DFT results

We ran the study of doping limits (r²SCAN, against HSE06's band edges) on half-Heusler TiPtGe (F-43m) and found that its n-type doping limit below the conduction band minimum is 0.02 eV, its p-type dopability limit above the valence band edge is -0.31 eV and its max(n-type doping limit below CBM, p-type doping limit above VBM) is 0.02 eV.
When zinc arsenate (P21/c) is calculated with the study of doping limits (r²SCAN, against HSE06's band edges), the n-type doping limit below the conduction band minimum is 0.53 eV and the p-type dopability limit above the valence band edge is 1.46 eV.
We ran the study of doping limits (r²SCAN, against HSE06's band edges) on Cd4Te2SeS (I-42m) and found that its n-type doping limit below the conduction band minimum is -0.76 eV, its p-type dopability limit above the valence band edge is -0.16 eV and its max(n-type doping limit below CBM, p-type doping limit above VBM) is -0.16 eV.
We ran the study of doping limits (r²SCAN, against HSE06's band edges) on CuMg2GaTe4 (I-42m) and found that its n-type doping limit below the conduction band minimum is 0.624 eV and its p-type dopability limit above the valence band edge is 0.47 eV.
We ran the study of doping limits (r²SCAN, against HSE06's band edges) on chalcopyrite zinc silicon phosphide (I-42d) and found that its n-type doping limit below the conduction band minimum is -0.065 eV and its p-type dopability limit above the valence band edge is -0.07 eV.
We ran the study of doping limits (r²SCAN, against HSE06's band edges) on Bi2Mg4O9 (P-3c1) and found that its n-type doping limit below the conduction band minimum is -0.60 eV and its p-type dopability limit above the valence band edge is 1.41 eV.
We ran the study of doping limits (r²SCAN, against HSE06's band edges) on Lu3AlO6 (R-3) and found that its n-type doping limit below the conduction band minimum is 0.33 eV and its p-type dopability limit above the valence band edge is 0.64 eV.
When TmBiPo3 (R3m) is calculated with the study of doping limits (r²SCAN+rVV10, against HSE06's band edges), the n-type doping limit below the conduction band minimum is 0.02 eV and the p-type dopability limit above the valence band edge is -0.30 eV.